DFT results

Crystal & Space group & System & Theory & Result & lab value \\
\hline
SnAs$_2$ & Pnma & - & hybrid DFT (HSE06) & calculated E$_g$^dir 0.58 eV & - \\
PbTh3O8 & P4/nbm & - & hybrid DFT (HSE06) & magnetic moment per atom 0.00 Bohr magnetons per atom & - \\
Zn3InAlO6 & R3m & - & DFT (r2SCAN) & formation energy from the elements -2.05 eV per atom & - \\
Ba4Cu2Sc2O9 & Fmmm & - & r2SCAN+U & calculated VBM–CBM gap 1.07 eV & - \\
Ag2ZnGeTe4 & I-4 & - & DFT (r2SCAN) & G 17 GPa; tensile modulus 45 GPa & - \\
spinel Mg$_2$SiO$_4$ & - & - & DFT (r2SCAN) & a-axis lattice thermal conductivity at room temperature (r2SCAN, phonon BTE) 33.37 W m⁻¹ K⁻¹; κ$_L$ along b at room temperature (r2SCAN, phonon BTE) 33.37 W m⁻¹ K⁻¹; r2SCAN BTE lattice thermal conductivity along c at room temperature 33.37 W m⁻¹ K⁻¹; phonon mean free path at 50% cumulative lattice thermal conductivity at room temperature (BTE, r2SCAN) 60.7 nm; lattice contribution to the thermal conductivity at room temperature (directional average, single isotope per element, r2SCAN + BTE) 34.49 W m⁻¹ K⁻¹; Γ$_{4ph}$/Γ$_{total}$ of heat-carrying phonons at room temperature (r2SCAN, BTE) 3.0 % & Mg2SiO4 (forsterite, Pnma): thermal conductivity 3.3 W/(m K) (ceramic) \\
ordered CdSb$_{0.25}$P$_{0.75}$ & Pc & temperature: 600, bands: hse06, carriers: holes, doping: 19 & r2SCAN's bands fitted to HSE06's (with spin-orbit coupling) & HSE06+SOC band gap of the bands used 0.84 eV & - \\
Pd$_5$Cu$_2$Ga & Pbam & - & DFT (r2SCAN) & V/N 14.0 Å3/atom & - \\